Simulation summary

Crystal, Symmetry, System, Functional, Remark, Result
V_Hf on the Hf–Si-terminated C49 HfSi2(001) surface, -, unreconstructed surface, r²SCAN, not checked against measurements; its lowest form is Si vacancy plus Si on Hf's site; this ideal face wouldn't be stable in equilibrium, "effective formation energy (stoichiometric bulk reference, 300 °C) 0.41 eV"
titanium disilicide (TiSi2), Fddd, "Ti self-interstitial, lattice parameters ordered a < b < c", PBEsol, not checked against measurements, "effective energy of formation of the defect at 300 °C, stoichiometric crystal 4.09 eV"